formula  symmetry  system  expt.  functional  remark  result
Ba2PtH6  Cmce  -  -  DFT-r2SCAN  -  calculated band gap 3.3 eV
LiGeP  #186  -  -  DFT-r2SCAN  -  net moment 0.0 μB per atom
MnBF₅  #82  -  -  r2SCAN+U  -  net moment 0.0 μB per atom
CaLiH₃  #167  -  -  DFT-r2SCAN  -  net moment 0.0 μB per atom
RuLaBa₂O₆  #1  -  -  DFT-r2SCAN  -  energy of formation -2.6 eV per atom
TaMn₃O₆  #1  -  -  r2SCAN+U  -  volume 11 Å³ per atom
AlCoLi₂S₄  #13  -  -  DFT-HSE06  -  calculated band gap 2.3 eV
RhPd2Zn3  P4/mmm  no spin  -  DFT-r2SCAN  -  energy of formation -0.6 eV per atom
Sc6Co6Ni16Al  Fm-3m  -  -  a learned potential, on a structure that the potential relaxed and DFT didn't  -  volume by a learned potential, on a structure that it relaxed and DFT didn't 12.88 Å³ per atom; formation energy by a learned potential, on a structure that it relaxed and DFT didn't -0.349 eV per atom; energy above rivals by a learned potential, on a structure that it relaxed and DFT didn't 36 meV per atom
FeCo3  Pm-3m  -  -  DFT-r2SCAN  -  largest atomic moment 2.92 μB; magnetisation 2.15 T; size of the spin polarisation at Fermi level 54 %; lead of parallel spins over the best other order 195 meV per magnetic atom
Ni3(BO3)2  Pnnm  -  -  r2SCAN+U  -  density 4.86 g/cm³; energy above competing phases -11 meV/atom
gallium monoxide (GaO)  #12  -  -  DFT-r2SCAN  -  energy of formation -1.6 eV per atom
BaK₂Br₆  #123  -  -  DFT-r2SCAN  -  calculated least direct gap 2.01 eV
HgOs3O9  P6/mmm  -  -  DFT-r2SCAN  -  energy of formation -1.0 eV per atom
LiCeBi2  P4/nmm  -  -  DFT-r2SCAN  -  density 8.42 g/cm³; energy above competing phases -17 meV/atom; cohesive energy 3.35 eV/atom; states at Fermi level 0.48 per eV per atom
CoNaK₂F₆  #71  -  -  a test of r2SCAN+U's magnetic order (no splitting calculated)  -  mean altermagnetic splitting in HSE06 0.000 eV
PbCdCaSr  #216  -  -  DFT-r2SCAN  -  bulk modulus 33 GPa
CoIBr  #24  -  -  DFT-r2SCAN  -  net moment 0.0 μB per atom
SnIF  Pnma  -  -  r2SCAN+rVV10  -  energy of formation -1.5 eV per atom
Tm₄Ba₃O₉  #146  -  -  DFT-r2SCAN  4f moments left out  net moment 0.0 μB per atom
Lu₉Sr₃O₁₅N  #6  -  -  DFT-HSE06  -  calculated least direct gap 4.06 eV; density 9.05 g/cm³; energy above competing phases 46 meV/atom
silver iodide (AgI)  #216  -  formation enthalpy = -14.91 kcal/mol (zinc blende (γ))  HSEsol  -  energy of formation -0.4 eV per atom
mercury(I) perrhenate (HgReO₄)  #166  -  -  r2SCAN+rVV10  -  volume 19 Å³ per atom
V₂BeO₆  #139  -  -  r2SCAN+U  -  density 1.68 g/cm³; energy above competing phases 7 meV/atom